formula & space group & method & phonon contribution to the basal-plane electrical resistivity at 300 K [uOhm cm] & c-axis electron-phonon resistivity at 300 K [uOhm cm] & λ & mean free path of electrons at 300 K [nm] \\
\hline
TaZrWMo & P4mm, no. 99 & r2SCAN & 16.42 & 18.94 & 0.875 & 3.855 \\